[r2SCAN] Rh Σ5 (001) twist GB (fcc) with Ge, A = 0.72 nm² per solute (remark: not checked against measurements): free-surface segregation energy from a substitutional site in bulk Rh (negative if bound) (solute at its most stable site on either fracture surface) = -1.22 eV
[B2GP-PLYP-D3(BJ)//ωB97X-D3(BJ)] the gas-phase dissociative ionization e⁻ + As(NH2)(NHtBu)2 → As(NH2)(NHtBu) + NHtBu⁺ (rearranged) + 2 e⁻ (remark: not checked against measurements): thermochemical threshold energy at 0 K = 7.67 eV
[r2SCAN+rVV10] OH-terminated α-cristobalite SiO2(101) with 4.9 single Si-OH groups per nm², band of the rock of CH3 bonded to Ga (the lower in wavenumber of 2 such; 2 modes per cell) at the reacting site after the step Hf-O-H* + GaMe3 → Hf-O-GaMe2* + CH4 (earlier: HfCl4 binds at O-H and loses Cl as HCl, then H2O replaces the grafted group's Cl with OH, releasing HCl (three times)), simulation cell of 1.6 nm² (remark: such values missed their lab check in r2SCAN+rVV10; the product may have lower forms): harmonic wavenumber (intensity-weighted mean) = 691 cm-1, harmonic wavenumber with D in place of H = 520 cm-1
[r2SCAN] amorphous 1:1:4 indium-gallium-zinc oxide, In atom (bonded to 6 O; 3.90 Å from the defect) at interstitial H (charge -1; as H on metal; nearest metals Zn at 1.6 Å, Zn at 1.7 Å, Ga at 3.0 Å, Ga at 3.1 Å and Zn at 3.6 Å) (remark: not checked against measurements; a learned potential made the glass; usually not the lowest form at this charge; without the cell's charged background, about 0.2 eV higher per unit of positive charge; with the core hole its sign may differ): initial-state In 1s binding-energy shift (relative to its element's mean in the defect-free film) = 0.40 eV, initial-state In 1s binding-energy shift (relative to the same atom without the defect) = 0.05 eV
[DD-PBE0 on HSE06 geometries] 4H-SiC (space group P63mc), Hg on Si's site, 4H polytype, charge 0, spin 1, on the hexagonal site of Si, about Cs symmetry, nucleus: Si with 4 C at 1.86 to 1.89 Å, 3.8 Å from the atom with the most spin, mean of 2 alike: net spin on the atom (in its Voronoi cell) = 0.012 electrons
[r2SCAN] amorphous In-Zn-O with In:Zn = 2:1, O atom (bonded to 3 In and 1 Zn; to 2 In and 1 Zn without the defect; 2.82 Å from the defect) at interstitial H (charge +1; as a hydroxyl; nearest metals In at 2.5 Å, In at 2.6 Å, Zn at 2.7 Å, In at 2.8 Å and Zn at 2.9 Å) (remark: such values missed their lab check; a learned potential made the glass): quadrupole coupling C_Q of ¹⁷O = 1.68 MHz, field-gradient asymmetry η = 0.32
[HSE06] zinc blende Si0.5Ge0.5, Ni_Si, an ordered alloy, charge +1, spin 1/2, about C3v symmetry, nucleus: Ge with 4 Si at 2.40 Å, 6.04 Å from the atom with the most spin, mean of 3 alike (remark: sensitive to the k-mesh; the isotropic part lacks core polarization): isotropic ⁷³Ge hyperfine coupling a = -5.75 MHz, axial ⁷³Ge hyperfine coupling b (A∥ = a + 2b) = -1.55 MHz
[rev-vdW-DF2] C diffusion along the coincidence interface of Cu(111) with two sheets of graphene, graphene strained by -1.5% and -1.5% to fit a 12:13 surface-cell match at 16.1° rotation (remark: the same calculation in r2SCAN missed its lab check; an idealized interface): segregation energy from its most stable site in bulk Cu (negative if bound) = -0.19 eV